[HSE06 (relaxed in HSE06)] N_O in amorphous In-Ga-Zn-O (In:Ga:Zn = 4:2:3), in place of an O atom that had three In neighbors at 2.05, 2.10 and 2.11 Å, Fermi level at the bottom of the conduction band, with 1/2 N2 and 1/2 O2 as references (remark: a learned potential made the glass; not checked against measurements, and a related check on crystals missed; one site in one model): E_f (q = +1) = 5.59 eV, E_f (q = 0) = 4.48 eV, E_f (q = -1) = 4.30 eV
[r2SCAN+rVV10] single Pb atom on freestanding monolayer 1H-MoS2 with one Mo and three adjacent S atoms removed from the upper face (remark: not checked against measurements; leaving the opening costs more): crossing barrier from the upper face to the lower face, with the landed adatom as initial state = 1.61 eV, through-sheet diffusion barrier from below, starting at the landing site = 1.77 eV
[transition-state theory on rev-vdW-DF2//r2SCAN+rVV10] non-crystalline HfO2 with 6.7 surface OH groups per square nanometer, tetrakis(dimethylamido)hafnium adsorbed on a full inhibitor layer of butylphosphonic acid (bound by BuPO3H2 + OH* → PC4H10O3* + H2O; 3.3 per nm²), less one molecule per cell,, A = 1.19 nm², P = 10 Pa (remark: not checked against measurements; one patch of a glass that a learned potential made; with estimated vibrations): log10 θ_mol,eq (fractional, non-reactive) at 250 °C = -6.7
[r2SCAN+rVV10] tetragonal (P42/nmc) ZrO2 with Sn on 3.12% of the cation sites, stress-free, one quasi-random Zr31SnO64 cell (remark: this method missed its lab check): average low-frequency dielectric constant at constant strain = 50.8, minimum principal static dielectric constant (clamped, constant strain) = 19.2, intermediate principal value of the clamped static dielectric tensor = 64.0, largest principal static dielectric constant at fixed strain = 69.1
[r2SCAN-D4//ωB97X-D3(BJ)] O⁺ fragment ion production via e⁻ + ReOCl2 → ReCl2 + O⁺ + 2e⁻ in the gas phase (remark: not checked against measurements): thermodynamic energy threshold E_thr at 0 K = 20.47 eV
[LDA on r2SCAN+rVV10 geometries] slab model of the orthorhombic Pca21 Hf0.5Zr0.5O2 (001) surface (free-standing, 6 cation layers), polar axis c, Hf and Zr in alternate planes, 1×2 cell, with 2 × (OH⁻ added on the positive face and H⁺ added on the negative face), doped with 2 La for Hf and 1 O vacancy per 53 Å² cell, dopants in the outermost cation layer at the polarization's negative face (remark: not checked against measurements; sensitive to the arrangement of H): doping-induced change in the vacuum level difference (positive polar surface minus negative polar surface) = 0.34 eV
[r²SCAN] polar orthorhombic (space group No. 29) ZrO2 with Ce on 12.5% of cation sites, the dopants arranged to fill adjacent cation planes normal to c in turn, cell and ions relaxed to zero stress, Zr28Ce4O64 cell, single-domain state, 1 along the long axis, 3 along P measured from the fluorite phase (remark: not checked against measurements): piezo coefficient d33 = -2.0 pm/V, piezo coefficient d31 = -3.2 pm/V, piezo coefficient d32 = -3.6 pm/V, piezo coefficient d15 = -2.8 pm/V, piezo coefficient d24 = 8.9 pm/V, effective d33,f of a film clamped by its substrate, along c = -4.20 pm/V
[ωB97M-V//PBE0-D3(BJ)] the gas-phase reaction SiCl3I → SiCl2I + Cl: bond strength as the dissociation enthalpy at T = 298 K = 448.1 kJ/mol, reaction free energy at 298 K and 1 bar = 403 kJ/mol, reaction free energy at 500 K and 1 bar = 372 kJ/mol, reaction free energy at 700 K and 1 bar = 341 kJ/mol
[HSE] 4H-SiC (space group P63mc), vacancy of Si, 4H polytype, charge -3, spin 1/2, on the quasi-cubic site of Si, about Cs symmetry, nucleus: Si with 4 C at 1.83 to 1.91 Å, 1.83 Å from the atom with the most spin, mean of 2 alike (remark: the isotropic part lacks core polarization): smallest-magnitude principal value of the ²⁹Si hyperfine tensor = 31.6 MHz, median-magnitude eigenvalue of A(²⁹Si) = 31.9 MHz, silicon-29 hyperfine interaction along the principal axis of strongest coupling = 33.9 MHz
[r²SCAN] InGaZnO4 in a low-density amorphous state at 5.24 g/cm³, O atom (bonded to 2 In and 2 Zn at 1.92 to 2.23 Å), pristine, quenched model 5 (remark: such values missed their lab check; a learned potential made the glass): ¹⁷O quadrupolar coupling constant C_Q = 1.65 MHz, asymmetry parameter η of the electric field gradient tensor = 0.76
[r2SCAN+rVV10] pristine tungsten (110) substrate, surface W atom (bonded to 10 W, and to C of the adsorbate; level with the adsorbate-free surface's top heavy atom; one of 2 alike) beside intact adsorbed benzene, 0.88 nm⁻² coverage: minimum W–W bond length = 2.69 Å, W-W bond length (max) = 3.17 Å, distance from surface W to the bonded C atom of the adsorbate = 2.43 Å
[r2SCAN+rVV10] wurtzite ZnO with Se on 4.17% of the anion sites, stress-free, Zn48O46Se2 cell: average Bader charge of Zn = 1.27 e, average Bader charge of O = -1.29 e, average Bader charge of Se = -0.90 e
[r²SCAN] diamond (C), Nb_C, defect charge of +1 (remark: such values missed their lab check): initial-state C 1s core-level shift (CLS) in binding energy vs. pristine bulk, mean over 3 atoms 1.8 Å from the defect centre = -0.14 eV, ΔEB(C 1s) w.r.t. perfect bulk (initial-state approx., 1 atom, 2.1 Å from defect center) = -0.61 eV, initial-state C 1s core-level shift (CLS) in binding energy vs. pristine bulk, mean over 3 atoms 2.2 Å from the defect centre = 1.69 eV, initial-state C 1s core-level shift (CLS) in binding energy vs. pristine bulk, mean over 3 atoms 2.5 Å from the defect centre = 1.57 eV, initial-state C 1s core-level shift (CLS) in binding energy vs. pristine bulk, mean over 5 atoms 2.7 Å from the defect centre = 0.85 eV, initial-state C 1s core-level shift (CLS) in binding energy vs. pristine bulk, mean over 2 atoms 3.6 Å from the defect centre = 1.00 eV
[PBE0-D3(BJ) on r2SCAN+rVV10 geometries] hydrogenated amorphous silicon carbonitride (SiCN:H) with 39% H (modelled as Si36N22C28H54), one triplet O2 molecule, at one cell's bottleneck, centred 1.9 Å from the nearest atom of the undisturbed glass, closest contact O to H 2.30 Å (remark: not checked against measurements; the glass is a bond-switching model; the search can miss sites where the gas takes an electron or reacts): energy barrier for permeation from the gas phase to the highest saddle point on the most favourable path through the glass = 0.10 eV, bottleneck energy of the easiest diffusion path through the glass, relative to the most stable site = 0.31 eV
[ωB97M-V//ωB97X-D3(BJ)] reaction ZrCl2(OH)2(g) → ZrCl(OH)2(g) + Cl(g) (remark: not checked against measurements): bond dissociation energy D_0 = 5.05 eV
[B3LYP-D4/C-PCM with 12 explicit outer waters] [Ag(C2H4NO2)(H2O)2] in water, T-shaped, singlet, ligand bound by 1 amine N; ligand, in any protonation state: glycinate: mean length of the Ag–N bonds to the ligand's amine donors = 2.173 Å, mean silver–oxygen distance for inner-sphere water ligands = 2.465 Å, number of solute–H···OH₂ hydrogen bonds to the outer waters = 4, number of H-bonds accepted from outer-shell waters = 6
[r2SCAN+rVV10] Si(100)-(2×1), with one H on each dimer atom, tetrakis(ethylmethylamido)hafnium adsorbed, 1.18 nm² cell (remark: not checked against measurements): adsorption energy for molecular (undissociated) adsorption, negative if favorable = -0.79 eV
[transition-state theory on r2SCAN+rVV10] non-crystalline TiO2 with 4.1 surface OH groups per square nanometer, reaction Mo(CO)6 → Mo(CO)5* + CO, A = 1.46 nm², P = 10 Pa (remark: this method missed its lab check on sticking probabilities; one patch of a glass that a learned potential made): Arrhenius activation energy for reaction from the adsorbed state (250 °C) = 1.25 eV, log10(ν / s⁻¹) of the reaction out of the adsorbed state at 250 °C = 12.7, lg(k/s⁻¹) for the reaction starting from the adsorbed state, 250 °C = 0.6, base-10 logarithm of the reverse rate coefficient in s⁻¹ at 250 °C = 6.6, log10 of the reactive sticking coefficient at 250 °C = -10.5
[r2SCAN+rVV10] Sn_Se substitutional impurity in free-standing monolayer SnSe with a puckered honeycomb lattice (remark: not checked against measurements): formation energy when neutral (from α-Sn and solid Se) = 2.40 eV, E^f(q = 0) at the Sn-rich limit = 1.74 eV, E^f(q = 0) at the Se-rich limit = 3.05 eV
[r2SCAN on r2SCAN+rVV10 geometries] vacuum-separated Hf0.5Zr0.5O2 (110) slab containing 6 cation planes and constructed from the tetragonal structure (space group P42/nmc), indexed with a = 3.6 Å, b = 3.6 Å, c = 5.2 Å, Hf and Zr on alternating planes, each surface with 1 added O in peroxide form per 26 Å² (remark: not checked against measurements): parent-crystal ΔE vs. bulk monoclinic (P21/c) = 114.1 meV per cation
[r2SCAN+rVV10] HBr-adsorbed bixbyite In2O3(111) (1.7 HBr/nm², initially bare), A = 1.78 nm² per surface cell (remark: from a provisional projection): ICOHP(Br-In), mean for added Br bonded to 2 In = -2.61 eV, mean bromine–indium bond order (ICOBI) for added bromine bound to 2 In = 0.40
[rev-vdW-DF2] reaction Ir(acac)3* → Ir(acac)2* + acac* on Si-terminated IrSi(011) (axes b < a < c), acac: acetylacetonate (remark: this method missed its lab check; DFT didn't follow the whole path): activation barrier relative to the adsorbed reactant = 1.18 eV, transition-state energy relative to the gas-phase reactant = -0.79 eV
[HSE] 2H-AlN, Ge_N, spin-polarized, total moment 1 μB at charge state +4 and 2 μB at charge state +3 (remark: one charge is never the lowest (negative U); an unsure charge correction): configuration coordinate displacement ΔQ for the +4/+3 transition = 5.28 amu^½ Å, max. atomic displacement, +4/+3 = 0.55 Å
[r²SCAN] Mo (space group Im-3m), (310) surface, 15.9 Å slab, relaxed in the 1×1 cell, cut between atomic planes 1.00 Å apart (remark: r2SCAN probably overstates the clean faces' magnetism): WF = 3.82 eV [expt.: work function 4.13 eV ((310) face, relative to emitter average, field emission)]